DFT results

Task: estimate the PET-MAD result for the (001) In1 O2 V1 surface (C2/m, monoclinic).
Answer: adsorption energy of whole H2O by a learned potential, which relaxed the structures -0.28 eV